FeCo3Al4 [P4/mmm] / r2SCAN / volume 11.6 Å³ per atom
B3 Ba3 Cl1 O9 Pb2 [C2221, orthorhombic] / r2SCAN / electronic permittivity by r2SCAN 3.57
O3 Te1 [R-3c, rhombohedral], (10-10) surface plane / r2SCAN+rVV10 / surface energy 1.67 J/m²
C1 F4 [C2/c, monoclinic] / r2SCAN+rVV10 / magnetic moment 0.00 μB per atom
Fe2 O3 [C2/m, monoclinic] / HSE06 / magnetic moment 0.50 μB per atom; vs expt.: Fe2 O3 (maghemite (γ)): saturation moment per atom = 0.476 μB (0 K)
Al1 Li2 Pt5 [Pbam, orthorhombic], (201) surface plane / r2SCAN / surface energy 1.51 J/m²
Hf1 Mn1 N2 [Pna21, orthorhombic] / r2SCAN / shear modulus 43 GPa / Young's modulus 117 GPa
NaFeI4 [I-4] / r2SCAN+U+rVV10 / largest atomic moment 3.84 μB / magnetisation 0.00 T / lead of parallel spins over the best other order -8 meV per magnetic atom
As3 In1 Pd3 [Pca21, orthorhombic] / r2SCAN+rVV10 / magnetic moment 0.00 μB per atom
F3 In1 [R-3c, rhombohedral], (01-15) surface plane / r2SCAN / surface energy 0.64 J/m²
Cu1 F5 Mg3 Sb1 [P1, triclinic] / r2SCAN+rVV10 / density 4.45 g/cm³ / energy above competing phases 72 meV/atom / cohesive energy 4.56 eV/atom / states at Fermi level 0.07 per eV per atom
Ag1 Bi2 O6 Sb1 [P-1, triclinic] / r2SCAN+rVV10 / volume 14.4 Å³ per atom